Computed values

Within r2SCAN on HSE06 geometries, Be on B's site next to a vacancy of B in h-BN (P63/mmc) (at the measured lattice, charge -1, spin 1/2, about C1 symmetry, nucleus: N with 3 B at 1.43 to 1.44 Å, 2.39 Å from the atom with the most spin) (remark: in a test radical the isotropic part was over 25% off the all-electron value) is found to have an isotropic part of the nitrogen-14 hyperfine tensor of 13.6 MHz and a dipolar hyperfine coupling T of ¹⁴N (A∥ = A_iso + 2T) of 2.81 MHz.

Within hybrid DFT (HSE06), the Ca_Al-V_N complex in AlN (charge +1, spin 1/2, about Cs symmetry, nucleus: N with 4 Al at 1.85 to 1.93 Å, 1.85 Å from the atom with the most spin, mean of 2 alike) is found to have an isotropic part of the nitrogen-14 hyperfine tensor of 4.94 MHz, a dipolar hyperfine coupling T of ¹⁴N (A∥ = A_iso + 2T) of 1.05 MHz, a ¹⁴N NQCC of 0.57 MHz, an asymmetry of the EFG tensor of 0.57, a N↑ − N↓ in the atom's Voronoi cell of 0.020 electrons and a PAW-sphere s spin population of the atom of 0.002 electrons.

The As_N-Ca_Ga complex in GaN (charge 0, spin 1/2, about C3v symmetry, nucleus: N with 4 Ga at 1.94 to 1.97 Å, 3.18 Å from the atom with the most spin, mean of 3 alike) was studied in hybrid DFT (HSE06), where its isotropic part of the nitrogen-14 hyperfine tensor equals 8.20 MHz, its dipolar hyperfine coupling T of ¹⁴N (A∥ = A_iso + 2T) equals 3.10 MHz, its ¹⁴N NQCC equals 0.50 MHz, its asymmetry of the EFG tensor equals 0.09, its N↑ − N↓ in the atom's Voronoi cell equals 0.058 electrons and its PAW-sphere s spin population of the atom equals 0.004 electrons.